r²SCAN+rVV10 run on amorphous Al2O3 with 7.2 OH groups/nm², N atom (bonded to 2 C, and to Al of the surface) of intact adsorbed imidazole, coverage 0.90 × 10¹⁴ cm⁻² (remark: one small patch, and a learned potential made the glass; the surface is metastable, as it has a lower form) finished: shortest N–C bond = 1.32 Å, largest bonded N–C distance = 1.38 Å, length of the N-Al bond to the substrate = 2.00 Å, z − z(top heavy atom of the adsorbate-free surface) = 0.0 Å
a collision-limit estimate on CCSD(T)//PBE0-D3(BJ) run on gas-phase reaction La(NMe2)3 → La(NMe2)2 + NMe2 (remark: not checked against measurements) finished: log₁₀ of the upper-bound high-pressure-limit rate coefficient in s⁻¹ at 200 °C = -16.9, log₁₀ of the upper-bound high-pressure-limit rate coefficient in s⁻¹ at 300 °C = -10.5, log₁₀ of the upper-bound high-pressure-limit rate coefficient in s⁻¹ at 400 °C = -6.0
RPBE ΔSCF on r²SCAN+rVV10 geometries run on bare Cu(111) slab, O atom (bonded to H and C) of intact adsorbed ethylene glycol, coverage 1.14 × 10¹⁴ cm⁻² (remark: not checked against measurements) finished: core-level O 1s binding-energy shift (relative to O bonded to H and C in gaseous glycol, 1.43 Å from its heavy neighbour, after adding the adsorbate-free surface's work function) = -1.96 eV
transition-state theory with Eckart tunneling on ωB97M-V//ωB97X-D3(BJ) run on the gas-phase abstraction SiHCl3 + Cl → SiCl3 + HCl (remark: overstated, as the saddle lies below the reactants) finished: log10 of the per-collision reaction probability at 100 °C in the high-pressure limit = -1.7, log10 of the per-collision reaction probability at 200 °C in the high-pressure limit = -1.8, log10 of the per-collision reaction probability at 300 °C in the high-pressure limit = -1.8, log10 of the per-collision reaction probability at 400 °C in the high-pressure limit = -1.9
r²SCAN+rVV10 run on short-circuited Pt(001)/BaTiO3(001)/Pt(001) capacitor with a tetragonal P4mm film, 17 cation planes thick, ending in BaO, fcc Pt strained to fit the film, abrupt single-domain model (remark: not checked against measurements) finished: out-of-plane polarization ratio P_mid-film/P_bulk = 111 %
r²SCAN run on HfO2 (monoclinic, (001) orientation) between TiN(111) electrode layers, Hf atom (bonded to 4 O at 2.02 to 2.34 Å and 1 Ti at 2.87 Å; 2.6 Å into the monoclinic HfO2(001) from the electrode's outer plane) in a stack (remark: one small model of the interface) finished: q_Bader(Hf) in the ground state = 1.56 e, number of electrons gained by the core-ionized atom in bands within ~1 eV of E_F = 0.44
r²SCAN run on GaAl7N8 (Cm), Si on N's site, an ordered alloy, on the 2a site with 3 Al + 1 Ga neighbours at a mean 1.91 Å (remark: the spin is unsure) finished: unpaired electron count at charge +5 = 0.0, unpaired electron count at charge +3 = 0.0, unpaired electron count at charge +2 = 3, unpaired electron count at charge +1 = 2, unpaired electron count at charge 0 = 1, unpaired electron count at charge -1 = 0.0
r²SCAN+rVV10 run on 180° DW on (11-20) in wurtzite-type Zn0.500Mg0.500O, armchair inversion domain wall, one random 240-site supercell finished: avg. Zn bond length, mid-domain = 1.974 Å, avg. Mg bond length, mid-domain = 1.962 Å, mean bond length of Zn at the wall = 1.974 Å, mean bond length of Mg at the wall = 1.960 Å
ωB97M(2)//PBE0-D3(BJ) run on gas-phase reaction InH2(NHtBu) → InH2(NH2) + Me2C=CH2 (remark: not checked against measurements) finished: one-step activation enthalpy at 298 K = 289.5 kJ mol⁻¹
transition-state theory on ωB97M-V//r²SCAN+rVV10 run on amorphous SiO2 with 4.1 OH/nm², reaction O-H* + AlMe2(OiPr) → O-AlMe2* + iPrOH (AlMe2(OiPr) = isopropoxodimethylaluminium) at a full inhibitor layer of (dimethylamino)trimethylsilane (bound by SiMe3(NMe2) + H* → SiC3H9* + C2H7N; 2.8 per nm²), at a gas pressure of 10 Pa, in a 1.45 nm² simulation cell (remark: not checked against measurements; one patch of a glass that a learned potential made; the slab has a lower form; with estimated vibrations) finished: log10(net TOF / s⁻¹) at 150 °C, without competing reactions = -4.1, log10(net TOF / s⁻¹) at 250 °C, without competing reactions = -4.1, log10(net TOF / s⁻¹) at 350 °C, without competing reactions = -4.2
r²SCAN+rVV10 run on Si(110), with one H on each top Si atom, reaction Si-H* + BuSH → Si-SBu* + H2 (BuSH = butanethiol), 1.25 nm² cell finished: d(S–Si) of the new bond in the product = 2.15 Å
ωB97M-V/SMD//B3LYP-D4 run on aqueous Si-H hydrolysis of the SiGeSn model cluster Si(SiH3)(SnH3)(OH)-H by H2O, microsolvated by 3 additional waters, in pure water, direct adduct-free channel (remark: this method missed its lab check) finished: overall free-energy barrier ΔG‡ (25 °C, largest climb from the reactants or any earlier minimum) = 113.3 kJ mol⁻¹, decadic logarithm of the Eyring–Polanyi rate per bond in s⁻¹ at 25 °C in neat water = -7.0
PBE0-D3(BJ)//ωB97X-D3(BJ) run on gas-phase dissociative ionization e⁻ + BH3(NHMe2) → BH2(NHMe2) + H⁺ + 2 e⁻ (remark: not checked against measurements) finished: thermodynamic threshold (T = 0 K) = 17.78 eV
harmonic transition-state theory on r²SCAN+rVV10//rev-vdW-DF2 run on splitting of Si(CH3)3(OH)* into co-products Si(CH3)3* and OH* on the (0001) face of ruthenium (remark: the same calculation in rev-vdW-DF2 missed its lab check on barriers) finished: log10 of the forward rate coefficient in s⁻¹ at 200 °C = 0.0, log10 of the forward rate coefficient in s⁻¹ at 300 °C = 2.1, log10 of the forward rate coefficient in s⁻¹ at 400 °C = 3.5, log10 of the reverse rate constant in s⁻¹ at 300 °C, per site at unit coverages = 2.0, log10 of the reaction probability per gas-surface collision at 300 °C = -5.1
RPBE on r²SCAN geometries run on hexagonal tantalum disilicide (TaSi2) (P6_222), tin on the silicon sublattice at the (0001) stacking fault, displacement vector 1/6[2-1-10] (remark: not checked against measurements) finished: E_seg at the site nearest the fault plane, negative for binding = -0.140 eV, E_seg at the most stable site near the fault, negative for binding = -0.317 eV
PBE0-D3(BJ)//ωB97X-D3(BJ) run on gas-phase dissociative ionization e⁻ + EtCOMe → CH3C(O)CH2 + CH3⁺ + 2 e⁻, parent molecule: 2-butanone finished: thermodynamic threshold (T = 0 K) = 13.46 eV